{"formula": "PdSiSe3", "sg": "C2/m", "case": "at 600 K", "xc": "r2SCAN+rVV10", "lattice thermal conductivity (a) [W/(m K)]": 0.50, "lattice thermal conductivity (b) [W/(m K)]": 11, "lattice thermal conductivity (c) [W/(m K)]": 0.62}
{"formula": "gallium sesquitelluride (Ga2Te3)", "sg": "Cc, no. 9", "case": "600 K", "xc": "r2SCAN+rVV10", "lattice thermal conductivity (a) [W/(m K)]": 1.6, "lattice thermal conductivity (b) [W/(m K)]": 1.2, "lattice thermal conductivity (c) [W/(m K)]": 1.7}
{"formula": "Sr2YCu2GaO7", "sg": "Ima2", "case": "at 300 K", "xc": "r²SCAN", "lattice thermal conductivity [W/(m K)]": 3.0, "isotopically pure lattice thermal conductivity [W/(m K)]": 3.0, "lattice thermal conductivity in 100 nm grains [W/(m K)]": 2.5, "lattice thermal diffusivity [mm²/s]": 1.1, "isochoric heat capacity [MJ/(m³ K)]": 2.64, "heat capacity weighted anharmonic linewidth percent of frequency": 3.1}
{"formula": "CuS2F", "sg": "C2221", "case": "at 300 K", "xc": "r2SCAN+rVV10", "remark": "metallic, and in good metals electrons carry most of the heat; the lattice part leaves out scattering by electrons, so may be too high", "lattice thermal conductivity (a) [W/(m K)]": 2.1, "lattice thermal conductivity (b) [W/(m K)]": 0.75, "lattice thermal conductivity (c) [W/(m K)]": 1.7}
{"formula": "SrAl2Te4", "sg": "P4/nbm, no. 125", "case": "600 K", "xc": "r2SCAN+rVV10", "lattice thermal conductivity (a) [W/(m K)]": 0.75, "lattice thermal conductivity (b) [W/(m K)]": 0.75, "lattice thermal conductivity (c) [W/(m K)]": 1.5}
{"formula": "SiSeS", "sg": "Cmmm, no. 65", "case": "300 K", "xc": "r2SCAN+rVV10", "lattice thermal conductivity [W/(m K)]": 7.7, "isotopically pure lattice thermal conductivity [W/(m K)]": 8.1, "lattice thermal conductivity in 100 nm grains [W/(m K)]": 5.9, "lattice thermal diffusivity [mm²/s]": 5.4, "isochoric heat capacity [MJ/(m³ K)]": 1.42, "heat capacity weighted anharmonic linewidth percent of frequency": 1.1}
{"formula": "HgCd2Se3", "sg": "Cc, no. 9", "case": "300 K", "xc": "r2SCAN+rVV10", "lattice thermal conductivity (a) [W/(m K)]": 0.73, "lattice thermal conductivity (b) [W/(m K)]": 0.65, "lattice thermal conductivity (c) [W/(m K)]": 0.74}
{"formula": "Pb2CdI6", "sg": "P-31m, no. 162", "case": "300 K", "xc": "r2SCAN+rVV10", "lattice thermal conductivity (a) [W/(m K)]": 0.79, "lattice thermal conductivity (b) [W/(m K)]": 0.79, "lattice thermal conductivity (c) [W/(m K)]": 0.34}
{"formula": "LaCuTe2", "sg": "P2/m", "case": "at 300 K", "xc": "r2SCAN+rVV10", "lattice thermal conductivity (a) [W/(m K)]": 1.8, "lattice thermal conductivity (b) [W/(m K)]": 3.4, "lattice thermal conductivity (c) [W/(m K)]": 2.2}
{"formula": "MnCrO4", "sg": "Cmcm", "case": "at 600 K", "xc": "r2SCAN+U", "lattice thermal conductivity (a) [W/(m K)]": 4.1, "lattice thermal conductivity (b) [W/(m K)]": 2.7, "lattice thermal conductivity (c) [W/(m K)]": 2.9}
{"formula": "Bi2MgZrO6", "sg": "R3, no. 146", "case": "300 K", "xc": "r²SCAN", "lattice thermal conductivity [W/(m K)]": 2.5, "isotopically pure lattice thermal conductivity [W/(m K)]": 2.5, "lattice thermal conductivity in 100 nm grains [W/(m K)]": 1.9, "lattice thermal diffusivity [mm²/s]": 1.0, "isochoric heat capacity [MJ/(m³ K)]": 2.48, "heat capacity weighted anharmonic linewidth percent of frequency": 5.3}
{"formula": "Mg15ZnO16", "sg": "P4/mmm, no. 123", "case": "300 K", "xc": "r²SCAN", "lattice thermal conductivity (a) [W/(m K)]": 24, "lattice thermal conductivity (b) [W/(m K)]": 24, "lattice thermal conductivity (c) [W/(m K)]": 29}
{"formula": "Sn3IrS8", "sg": "C2/m, no. 12", "case": "300 K", "xc": "r2SCAN+rVV10", "remark": "metallic, and in good metals electrons carry most of the heat; the lattice part leaves out scattering by electrons, so may be too high", "lattice thermal conductivity (a) [W/(m K)]": 13, "lattice thermal conductivity (b) [W/(m K)]": 13, "lattice thermal conductivity (c) [W/(m K)]": 8.2}
{"formula": "Mn2SiO4", "sg": "Pnma", "case": "at 600 K", "xc": "r2SCAN+U", "lattice thermal conductivity (a) [W/(m K)]": 1.4, "lattice thermal conductivity (b) [W/(m K)]": 2.5, "lattice thermal conductivity (c) [W/(m K)]": 2.7}
{"formula": "ZnIn2Te3S", "sg": "P1, no. 1", "case": "300 K", "xc": "r2SCAN+rVV10", "lattice thermal conductivity [W/(m K)]": 4.2, "isotopically pure lattice thermal conductivity [W/(m K)]": 4.3, "lattice thermal conductivity in 100 nm grains [W/(m K)]": 2.3, "lattice thermal diffusivity [mm²/s]": 3.3, "isochoric heat capacity [MJ/(m³ K)]": 1.28, "heat capacity weighted anharmonic linewidth percent of frequency": 1.5}
{"formula": "AlSbSe4", "sg": "C2/m, no. 12", "case": "300 K", "xc": "r2SCAN+rVV10", "remark": "metallic, and in good metals electrons carry most of the heat; the lattice part leaves out scattering by electrons, so may be too high", "lattice thermal conductivity (a) [W/(m K)]": 1.4, "lattice thermal conductivity (b) [W/(m K)]": 9.8, "lattice thermal conductivity (c) [W/(m K)]": 8.5}
{"formula": "barium tetragermanate (BaGe4O9)", "sg": "P321, no. 150", "case": "300 K", "xc": "r²SCAN", "lattice thermal conductivity [W/(m K)]": 3.4, "isotopically pure lattice thermal conductivity [W/(m K)]": 3.4, "lattice thermal conductivity in 100 nm grains [W/(m K)]": 2.6, "lattice thermal diffusivity [mm²/s]": 1.5, "isochoric heat capacity [MJ/(m³ K)]": 2.23, "heat capacity weighted anharmonic linewidth percent of frequency": 1.4}
{"formula": "Al2WO6", "sg": "P-31m, no. 162", "case": "300 K", "xc": "r²SCAN", "lattice thermal conductivity [W/(m K)]": 23, "isotopically pure lattice thermal conductivity [W/(m K)]": 23, "lattice thermal conductivity in 100 nm grains [W/(m K)]": 13, "lattice thermal diffusivity [mm²/s]": 7.6, "isochoric heat capacity [MJ/(m³ K)]": 3.00, "heat capacity weighted anharmonic linewidth percent of frequency": 0.84}
{"formula": "BaMnB2O5", "sg": "P2_1/c, no. 14", "case": "300 K", "xc": "r2SCAN+U", "lattice thermal conductivity [W/(m K)]": 2.4, "isotopically pure lattice thermal conductivity [W/(m K)]": 2.5, "lattice thermal conductivity in 100 nm grains [W/(m K)]": 1.8, "lattice thermal diffusivity [mm²/s]": 1.2, "isochoric heat capacity [MJ/(m³ K)]": 2.09, "heat capacity weighted anharmonic linewidth percent of frequency": 2.6}
{"formula": "LiMoO2", "sg": "R-3m, no. 166", "case": "300 K", "xc": "r2SCAN+U", "lattice thermal conductivity [W/(m K)]": 6.8, "isotopically pure lattice thermal conductivity [W/(m K)]": 6.9, "lattice thermal conductivity in 100 nm grains [W/(m K)]": 5.6, "lattice thermal diffusivity [mm²/s]": 2.1, "isochoric heat capacity [MJ/(m³ K)]": 3.21, "heat capacity weighted anharmonic linewidth percent of frequency": 3.6}
{"formula": "LiHgPO4", "sg": "P-42_1m, no. 113", "case": "600 K", "xc": "r2SCAN+rVV10", "lattice thermal conductivity (a) [W/(m K)]": 2.8, "lattice thermal conductivity (b) [W/(m K)]": 2.8, "lattice thermal conductivity (c) [W/(m K)]": 1.1}
{"formula": "SrMg2O3", "sg": "Immm", "case": "at 300 K", "xc": "r²SCAN", "lattice thermal conductivity (a) [W/(m K)]": 10, "lattice thermal conductivity (b) [W/(m K)]": 14, "lattice thermal conductivity (c) [W/(m K)]": 9.4}
{"formula": "MgInCrO4", "sg": "P4_122, no. 91", "case": "600 K", "xc": "r2SCAN+U", "lattice thermal conductivity [W/(m K)]": 11, "isotopically pure lattice thermal conductivity [W/(m K)]": 11, "lattice thermal conductivity in 100 nm grains [W/(m K)]": 6.5, "lattice thermal diffusivity [mm²/s]": 3.3, "isochoric heat capacity [MJ/(m³ K)]": 3.37, "heat capacity weighted anharmonic linewidth percent of frequency": 1.9}
{"formula": "NaCuO2", "sg": "C2/m", "case": "at 300 K", "xc": "r²SCAN", "lattice thermal conductivity [W/(m K)]": 19, "isotopically pure lattice thermal conductivity [W/(m K)]": 19, "lattice thermal conductivity in 100 nm grains [W/(m K)]": 14, "lattice thermal diffusivity [mm²/s]": 6.6, "isochoric heat capacity [MJ/(m³ K)]": 2.83, "heat capacity weighted anharmonic linewidth percent of frequency": 1.9}